With GGA-PBEsol, we obtain for a two-dimensional crystal of tetragonal CuSnO2 in P4mm (3-layer stack) (remark: doubtful: it includes the strain energy of another functional's geometry) a cleavage energy of 0.08 J/m².
Calculations on a two-dimensional crystal of 1T-Sc2CCl2 in P-3m1 (3-layer stack) with rVV10 yield a cleavage energy of 0.32 J/m².
Calculations on a two-dimensional crystal of monoclinic ZrHfSe2Te2 in C2/m (thickness 1 layer) with PBE+D3(BJ) yield a cleavage energy of 0.48 J/m².
Calculations on a two-dimensional crystal of orthorhombic PdS2 in Pbca (2-layer stack) with rev-vdW-DF2 yield a cleavage energy of 0.43 J/m².
With MACE-MPA-0+D3(BJ) (machine-learned potential), we obtain for a two-dimensional crystal of rhombohedral CdCl2 in R-3m (thickness 1 layer) a cleavage energy of 0.19 J/m².
Calculations on a two-dimensional crystal of 1T-SnS2 (5-layer stack) with PBE+D3 yield a cleavage energy of 0.34 J/m².
Calculations on a sheet of GeSiO3 in R-3 (1 layer) with rev-vdW-DF2 yield a cleavage energy of 0.22 J/m².
Calculations on a two-dimensional crystal of monoclinic P2Se3 in P21/c (thickness 1 layer) with PBE+D3(BJ) yield a cleavage energy of 0.37 J/m².